Computed values

Formula	Symmetry	System	Method	Remark	Result	experimental value
Ti2IrSi2	P4/mbm	(100) surface, 9.1 Å film	DFT (PBEsol)	-	surface energy σ 2.44 J/m²	-
TiAu$_{2}$Zn$_{2}$	Cmcm, #63	-	hybrid DFT (HSE06)	doubtful: it includes the strain energy of another functional's geometry	formation enthalpy -0.28 eV/atom	-
Ca$_{2}$MnSbO$_{6}$	P2$_{1}$/m, #11	Fe$_\text{Mn}$, 1/4 substitution	DFT-LDA	not the ground state	net spin magnetic moment per cell 17 μ_B; largest local magnetic moment (spin contribution) 4.029 μ_B	-
beta-molybdenum digermanide	-	-	DFT (PBEsol)	-	lattice parameter along the a axis 3.297 Å; cell parameter along the c axis 8.186 Å	a = 3.31 Å (MoSi2 type, high-temperature phase)
CrIr$_{5}$RhPd	P4/mmm, #123	-	PET-OMat-S (machine-learned potential)	-	ΔE$_{mix}$ vs. P4/mmm CrRh$_{6}$Pd and P4/mmm CrIr$_{6}$Pd 11.62 meV/atom	-
La$_{2}$CoCuO$_{6}$	R$\bar{3}$, #148	-	SevenNet-l3i5 (machine-learned potential)	-	volume per atom 11.9 Å³ per atom	-
CeCuOTe	P4/nmm, #129	-	DFT (PBEsol)	doubtful	density of electronic states g(E) within roughly 0.2 eV on either side of the Fermi level 1.621 states/eV per atom	-
La$_{2}$Pd$_{3}$Zn$_{6}$	P$\bar{6}$2m, #189	(10$\bar{1}$0) slab, d$_{slab}$ = 19.8 Å	HISS	doubtful: it includes the strain energy of another functional's geometry	surface energy σ 1.09 J/m²	-